First-principles data

α-Ga2O3, substitutional phosphorus on the gallium site (P_Ga), 1E20 defects/cc, defect charge +2, free-carrier scattering off by PBEsol (partly with r2SCAN force constants) + T-matrix and Boltzmann transport (remark: the same calculation in r2SCAN missed its lab check on dopants that give free carriers; the defect's scattering is probably a little low) -> mode-averaged phonon-defect scattering rate at ν = 1.5 THz 0.80 ns⁻¹, mode-averaged phonon-defect scattering rate at ν = 2 THz 3.3 ns⁻¹, mode-averaged phonon-defect scattering rate at ν = 3 THz 44 ns⁻¹, mode-averaged phonon-defect scattering rate at ν = 4 THz 70 ns⁻¹, mode-averaged phonon-defect scattering rate at ν = 6 THz 85 ns⁻¹, mode-averaged phonon-defect scattering rate at ν = 8 THz 110 ns⁻¹
3C-CSi, substitutional iron on the silicon site (Fe_Si), N_defect = 1E+20 cm-3, zero defect charge by HSE06 (partly with r2SCAN force constants) + T-matrix and Boltzmann transport (remark: the same calculation in r2SCAN missed its lab check; from a small supercell, whose images affect the defect strongly) -> mode-averaged phonon-defect scattering rate at ν = 2 THz 0.10 ns⁻¹, mode-averaged phonon-defect scattering rate at ν = 3 THz 0.62 ns⁻¹, mode-averaged phonon-defect scattering rate at ν = 4 THz 2.6 ns⁻¹, mode-averaged phonon-defect scattering rate at ν = 6 THz 50 ns⁻¹, mode-averaged phonon-defect scattering rate at ν = 8 THz 130 ns⁻¹, mode-averaged phonon-defect scattering rate at ν = 12 THz 57 ns⁻¹
cubic AlP, substitutional zirconium on the aluminum site (Zr_Al), 1E20 defects/cc, defect charge +1, free-carrier scattering off by r2SCAN + T-matrix and Boltzmann transport (remark: this method missed its lab check on dopants that give free carriers; the defect's scattering is probably a little low) -> mode-averaged phonon-defect scattering rate at ν = 1 THz 0.50 ns⁻¹, mode-averaged phonon-defect scattering rate at ν = 1.5 THz 4.0 ns⁻¹, mode-averaged phonon-defect scattering rate at ν = 2 THz 34 ns⁻¹, mode-averaged phonon-defect scattering rate at ν = 3 THz 170 ns⁻¹, mode-averaged phonon-defect scattering rate at ν = 4 THz 110 ns⁻¹, mode-averaged phonon-defect scattering rate at ν = 6 THz 77 ns⁻¹
wurtzite AlN, magnesium in an interstitial position (Mg_i), 1E20 defects/cc, defect charge +2, free-carrier scattering off by PBEsol (partly with r2SCAN force constants) + T-matrix and Boltzmann transport (remark: the same calculation in r2SCAN missed its lab check on dopants that give free carriers; the defect's scattering is probably a little low) -> mode-averaged phonon-defect scattering rate at ν = 2 THz 0.40 ns⁻¹, mode-averaged phonon-defect scattering rate at ν = 3 THz 2.4 ns⁻¹, mode-averaged phonon-defect scattering rate at ν = 4 THz 9.2 ns⁻¹, mode-averaged phonon-defect scattering rate at ν = 6 THz 130 ns⁻¹, mode-averaged phonon-defect scattering rate at ν = 8 THz 160 ns⁻¹, mode-averaged phonon-defect scattering rate at ν = 12 THz 200 ns⁻¹